At the r2SCAN level, Ce$_{2}$HLiO$_{3}$ [Immm] shows an avg. Bader charge (Li) of 0.87 e, an avg. Bader charge (Ce) of 2.01 e, an avg. Bader charge (O) of -1.40 e and an avg. Bader charge (H) of -0.68 e.

At the r2SCAN+rVV10 level, BrCl$_{6}$Ru [C2/c] shows an avg. Bader charge (Ru) of 1.52 e, an avg. Bader charge (Br) of 0.26 e and an avg. Bader charge (Cl) of -0.30 e.

At the r2SCAN level, HfNi$_{5}$Sc$_{4}$ [P4/mmm] shows an avg. Bader charge (Sc) of 1.49 e, an avg. Bader charge (Hf) of 1.45 e and an avg. Bader charge (Ni) of -1.48 e.

According to r2SCAN, As$_{2}$Fe [Pnnm] has an avg. Bader charge (Fe) of 0.30 e and an avg. Bader charge (As) of -0.15 e.

According to r2SCAN, Ba$_{3}$In$_{5}$Pd$_{6}$ [Immm] has an avg. Bader charge (Ba) of 1.21 e, an avg. Bader charge (Pd) of -0.69 e and an avg. Bader charge (In) of 0.11 e.

At the r2SCAN level, AuMg$_{3}$Pd$_{2}$Y$_{3}$ [P-62m] shows an avg. Bader charge (Y) of 1.60 e, an avg. Bader charge (Mg) of 1.36 e, an avg. Bader charge (Pd) of -2.76 e and an avg. Bader charge (Au) of -3.34 e.

At the r2SCAN level, InRhSc [Cmcm] shows an avg. Bader charge (Sc) of 1.50 e, an avg. Bader charge (Rh) of -1.15 e and an avg. Bader charge (In) of -0.35 e.

At the r2SCAN level, Au$_{3}$Ir$_{2}$Ti$_{3}$ [P-62m] shows an avg. Bader charge (Ti) of 1.57 e, an avg. Bader charge (Ir) of -1.38 e and an avg. Bader charge (Au) of -0.65 e.

According to r2SCAN+U, Na5Fe3F14 [P21/c] has an avg. Bader charge (Na) of 0.92 e, an avg. Bader charge (Fe) of 2.14 e and an avg. Bader charge (F) of -0.79 e.

According to r2SCAN+rVV10, As$_{4}$Ba$_{4}$Mn [P4$_{2}$/nmc] has an avg. Bader charge (Ba) of 1.31 e, an avg. Bader charge (Mn) of 0.72 e and an avg. Bader charge (As) of -1.49 e.

According to r2SCAN, monoclinic Ag3(AsF6)Br2 [C2/m] has an avg. Bader charge (Ag) of 0.61 e, an avg. Bader charge (As) of 3.25 e, an avg. Bader charge (Br) of -0.42 e and an avg. Bader charge (F) of -0.71 e.

According to r2SCAN, Al$_{2}$CuGa [P4/mmm] has an avg. Bader charge (Cu) of -1.32 e, an avg. Bader charge (Ga) of -0.39 e and an avg. Bader charge (Al) of 0.85 e.

According to r2SCAN+rVV10, Cu$_{2}$Sb [C2/m] has an avg. Bader charge (Cu) of -0.01 e and an avg. Bader charge (Sb) of 0.02 e.

At the r2SCAN level, BaO$_{3}$Zr [Imma] shows an avg. Bader charge (Ba) of 1.58 e, an avg. Bader charge (Zr) of 2.64 e and an avg. Bader charge (O) of -1.41 e.

According to r2SCAN+rVV10, BaBi$_{4}$Ti$_{3}$ [Fmmm] has an avg. Bader charge (Ba) of 1.20 e, an avg. Bader charge (Ti) of 0.97 e and an avg. Bader charge (Bi) of -1.03 e.

According to r2SCAN, F$_{2}$O$_{4}$Rb$_{5}$Tc [Amm2] has an avg. Bader charge (Rb) of 0.86 e, an avg. Bader charge (Tc) of 2.08 e, an avg. Bader charge (O) of -1.16 e and an avg. Bader charge (F) of -0.88 e.

At the r2SCAN+rVV10 level, C$_{10}$H$_{14}$CdN$_{4}$O$_{4}$ [P-1] shows an avg. Bader charge (Cd) of 1.39 e, an avg. Bader charge (C) of 0.51 e, an avg. Bader charge (O) of -1.28 e, an avg. Bader charge (N) of -0.84 e and an avg. Bader charge (H) of 0.14 e.

At the r2SCAN+rVV10 level, Rb$_{2}$Se$_{3}$ [Cmc2$_{1}$] shows an avg. Bader charge (Rb) of 0.79 e and an avg. Bader charge (Se) of -0.53 e.

According to r2SCAN+U, SrCoO3 [Pna21] has an avg. Bader charge (Sr) of 1.67 e, an avg. Bader charge (Co) of 1.60 e and an avg. Bader charge (O) of -1.09 e.

According to r2SCAN+U, Cs$_{4}$Np$_{3}$O$_{12}$Tl [I4/mmm] has an avg. Bader charge (Cs) of 0.86 e, an avg. Bader charge (Tl) of 0.85 e, an avg. Bader charge (Np) of 2.85 e and an avg. Bader charge (O) of -1.07 e.

At the r2SCAN level, CoHf$_{6}$Zn$_{2}$ [P-62m] shows an avg. Bader charge (Hf) of 0.82 e, an avg. Bader charge (Co) of -2.12 e and an avg. Bader charge (Zn) of -1.39 e.

At the r2SCAN+rVV10 level, Br$_{5}$KLiSc [C2/c] shows an avg. Bader charge (K) of 0.87 e, an avg. Bader charge (Li) of 0.90 e, an avg. Bader charge (Sc) of 1.94 e and an avg. Bader charge (Br) of -0.74 e.

According to r2SCAN+rVV10, C$_{7}$H$_{7}$FN$_{2}$S [P2$_{1}$/c] has an avg. Bader charge (C) of 0.25 e, an avg. Bader charge (H) of 0.25 e, an avg. Bader charge (N) of -1.31 e, an avg. Bader charge (S) of -0.15 e and an avg. Bader charge (F) of -0.69 e.

At the r2SCAN+rVV10 level, CaCl$_{6}$KPr [P-31c] shows an avg. Bader charge (K) of 0.88 e, an avg. Bader charge (Ca) of 1.60 e, an avg. Bader charge (Pr) of 2.18 e and an avg. Bader charge (Cl) of -0.78 e.

At the r2SCAN level, La6CoIn2 [C2/m] shows an avg. Bader charge (La) of 0.87 e, an avg. Bader charge (Co) of -1.51 e and an avg. Bader charge (In) of -1.86 e.

At the r2SCAN level, Ba$_{3}$Ga$_{3}$Pt [C2/m] shows an avg. Bader charge (Ba) of 1.13 e, an avg. Bader charge (Pt) of -1.48 e and an avg. Bader charge (Ga) of -0.64 e.

According to r2SCAN, NiRu$_{2}$Y$_{4}$ [R-3m] has an avg. Bader charge (Y) of 1.42 e, an avg. Bader charge (Ni) of -1.12 e and an avg. Bader charge (Ru) of -2.29 e.

At the r2SCAN+U level, CrLiMnO$_{4}$ [Imma] shows an avg. Bader charge (Li) of 0.90 e, an avg. Bader charge (Mn) of 1.99 e, an avg. Bader charge (Cr) of 1.85 e and an avg. Bader charge (O) of -1.19 e.

At the r2SCAN level, Cr$_{3}$MnNb$_{2}$ [P6$_{3}$/mmc] shows an avg. Bader charge (Nb) of 0.72 e, an avg. Bader charge (Cr) of -0.30 e and an avg. Bader charge (Mn) of -0.54 e.

According to r2SCAN+rVV10, SbSe$_{2}$Sn$_{4}$Te [P2/m] has an avg. Bader charge (Sn) of 0.73 e, an avg. Bader charge (Sb) of -0.56 e, an avg. Bader charge (Te) of -0.67 e and an avg. Bader charge (Se) of -0.85 e.

According to r2SCAN, Co$_{3}$Ni [Cmmm] has an avg. Bader charge (Co) of 0.06 e and an avg. Bader charge (Ni) of -0.18 e.

According to r2SCAN, HfCu2P2 [P-3m1] has an avg. Bader charge (Hf) of 1.89 e, an avg. Bader charge (Cu) of 0.29 e and an avg. Bader charge (P) of -1.23 e.